{"compound": "RbAlP", "space_group": "C2/m", "method": "DFT (LDA)", "ΔH_f [eV/atom]": -0.55}
{"compound": "Mo2Ag2NiAl3", "space_group": "P4mm", "method": "DFT (PBEsol)", "ΔH_f [eV/atom]": 0.08}
{"compound": "YSc₂GaN₄", "space_group": "P1", "system": "P1 ordering, 54% unlike pairs", "method": "TM", "remark": "doubtful: it includes the strain energy of another functional's geometry", "ΔH_f [eV/atom]": -1.41}
{"compound": "HgMg3S4", "space_group": "R3m", "method": "DFT (PBEsol)", "ΔH_f [eV/atom]": -1.10}
{"compound": "NaGaGeO₄", "space_group": "I4̄", "method": "MACE-MPA-0 (machine-learned potential)", "ΔH_f [eV/atom]": -1.97}
{"compound": "CuGeSiP3", "space_group": "Cm", "method": "hybrid DFT (HSE06)", "remark": "doubtful: it includes the strain energy of another functional's geometry", "ΔH_f [eV/atom]": -0.13}
{"compound": "ordered FePd₂Se₀.₅S₁.₅", "space_group": "Cm", "method": "r2SCAN+rVV10", "ΔH_f [eV/atom]": -0.31}
{"compound": "Ti₃Te₂Se", "space_group": "R32", "method": "hybrid DFT (HSE06)", "ΔH_f [eV/atom]": -0.86}